Calculated properties

Formula; Space group; Theory; Lowest zone-centre optic mode frequency (negative when imaginary) [cm⁻¹]
Al6CdZn2W3; Fmmm; r2SCAN meta-GGA; 75.94